At the MACE-MPA-0 (machine-learned potential) level, paraelectric hexagonal YGaO₃ shows a formation energy from the elements of -2.87 eV/atom.

At the DFT (PBE) level, Sb₂WO₆ (space group Aea2) (remark: doubtful: it includes the strain energy of another functional's geometry) shows a formation energy from the elements of -1.60 eV/atom.

According to TPSS, β-PtAl has a formation energy from the elements of -0.93 eV/atom. As measured, PtAl (P213) has a formation enthalpy of -47.95 kcal/mol (298 K).

At the DFT (PBE) level, ordered AlAs₀.₂₅P₀.₂₅Sb₀.₅ (space group Fmm2) shows a formation energy from the elements of -0.33 eV/atom.

According to DFT (PBE), Pb₂HfNbO₆ (space group P4/mmm) (remark: doubtful: it includes the strain energy of another functional's geometry) has a formation energy from the elements of -2.25 eV/atom.

According to DFT (PBE), SrZrO₂I₂ (space group P4mm) (remark: doubtful: it includes the strain energy of another functional's geometry) has a formation energy from the elements of -2.40 eV/atom.

According to DFT (PBEsol), ErTaO₂S₂ (space group R3̄m) has a formation energy from the elements of -2.03 eV/atom.

At the r2SCAN meta-GGA level, FeInGaO₄ (space group R3m) (remark: not the ground state; doubtful: it includes the strain energy of another functional's geometry) shows a formation energy from the elements of -1.72 eV/atom.

According to r2SCAN+rVV10, ScTaPd₂Ga₂ (space group Pmc2₁) (remark: doubtful: it includes the strain energy of another functional's geometry) has a formation energy from the elements of -0.61 eV/atom.

According to SevenNet-l3i5 (machine-learned potential), ThCrSe3 (space group Cmcm) has a formation energy from the elements of -1.18 eV/atom.

According to DFT (PBEsol), HFeO₂ (space group Pmn2₁) has a formation energy from the elements of -1.25 eV/atom. Experimentally, HFeO2 (goethite, Pnma) has a formation enthalpy of -561.66 kJ/mol (298.15 K).

At the DFT (PBEsol) level, In₂AlSb₃ (space group Cm) (Cm-type order, 39% pairs of dissimilar atoms) shows a formation energy from the elements of -0.08 eV/atom.